DFT results

Q: What does DFT (PBEsol) give for the P_Mn^0 defect in MnP [Pnma] (32-atom supercell)?
A: The average outward displacement of the defect's nearest neighbors is 0.131 Å and the max. displacement of host atoms is 0.263 Å.